{"formula": "the gas-phase ion-pair formation e⁻ + SbCl2(NHMe) → SbCl(NHMe)⁺ + Cl⁻ + e⁻", "xc": "B2GP-PLYP-D3(BJ)//ωB97X-D3(BJ)", "remark": "not checked against measurements", "thermodynamic threshold energy at 0 K [eV]": 6.89}